We ran optB88-vdW on a (10-11) slab of AlGaO₃ in #148 (film thickness 8.1 Å) and found that its electron affinity is 4.66 eV.
When a (010) slab of SnSi₅ in #44 (slab thickness 5.9 Å, H-passivated) is calculated with PW91, the ionization energy is 4.41 eV.